* orthorhombic lead carbonate [P212121]: HSE06 theoretical Eg (direct) 5.21 eV; vs lab value: PbCO3 (Pnma): band gap = 4.4 eV